At the HISS level, a Si dangling bond (backed by three O) with added OH near the interface of SiO2 on Si(110) (depth in a-SiO2 = 4.3 Å, relative to interface 2) (remark: one site in one model; the site was built around H, so may be tight; a lower structure may be missing; not checked against measurements) shows a passivation reaction energy (negative if exothermic) exchanging atoms with O2 molecules and H2 molecules (Fermi level at mid-gap of Si) of -5.47 eV and an energy of the passivation reaction consuming H2O and liberating 1/2 H2, for a Fermi level in the middle of the Si gap (negative values exothermic) of -2.72 eV.